Q: What does r²SCAN give for LaRh2GeBi (space group P4/nmm)?
A: The energy of formation is -0.76 eV per atom.

Q: What does r²SCAN give for Rb4LiCd3F12 (space group Im-3m)?
A: The energy of formation is -2.64 eV per atom.

Task: estimate the r²SCAN result for Hf2ZrGaN (space group Cmcm).
Answer: energy of formation -1.15 eV per atom

Task: estimate the r²SCAN result for Y2AlGe (space group Amm2).
Answer: energy of formation -0.80 eV per atom

Q: What does r²SCAN give for SrNiPdGe2 (space group I-4m2)?
A: The energy of formation is -0.59 eV per atom.

Q: What does r²SCAN give for ScHfIr2 (space group P4/mmm)?
A: The energy of formation is -1.06 eV per atom.

Q: What does r²SCAN give for Ca2Cu5Au5 (space group Pmmm)?
A: The energy of formation is -0.37 eV per atom.

Q: What does r²SCAN give for Sr3Pd4Zn2 (space group C2/m)?
A: The energy of formation is -0.58 eV per atom.

Q: What does r2SCAN+rVV10 give for NiN2Se2 (space group C2/m)?
A: The energy of formation is -0.18 eV per atom.

Task: estimate the r²SCAN result for Pd9Au2Zn (space group P4/mmm).
Answer: energy of formation -0.15 eV per atom

Task: estimate the r²SCAN result for CoNbS2 (space group P21/c).
Answer: energy of formation -0.85 eV per atom

Q: What does r²SCAN give for V4W3 (space group I4/mmm)?
A: The energy of formation is -0.06 eV per atom.

Q: What does r2SCAN+rVV10 give for CaI4 (space group P-1)?
A: The energy of formation is -1.08 eV per atom.

Task: estimate the r²SCAN result for Li3PaPu3S8 (space group R-3m).
Answer: energy of formation -1.91 eV per atom

Q: What does r2SCAN+rVV10 give for C13H13N3O2S (space group P-1)?
A: The energy of formation is -0.13 eV per atom.

Q: What does r2SCAN+rVV10 give for C2H4N6O4 (space group P-1)?
A: The energy of formation is -0.13 eV per atom.

Q: What does r²SCAN give for Ba3Zn2 (space group P4/mbm)?
A: The energy of formation is -0.12 eV per atom.

Q: What does r²SCAN give for CsClF2 (space group Pnnm)?
A: The energy of formation is -1.84 eV per atom.

Q: What does r2SCAN+rVV10 give for TlHgSbCl6 (space group P-31c)?
A: The energy of formation is -0.99 eV per atom.

Task: estimate the r²SCAN result for Ca3Mg7Pd4 (space group C2/m).
Answer: energy of formation -0.49 eV per atom

Task: estimate the r²SCAN result for CaHgF5 (space group C2/c).
Answer: energy of formation -2.46 eV per atom

Task: estimate the r²SCAN result for Ir2Al3 (space group P-3m1).
Answer: energy of formation -0.85 eV per atom

Task: estimate the r²SCAN result for ordered RuGa0.2Al0.8 (space group P4/mmm).
Answer: energy of formation -0.64 eV per atom

Task: estimate the r2SCAN+U result for LiAc3Mn2O9 (space group P-3m1).
Answer: energy of formation -3.02 eV per atom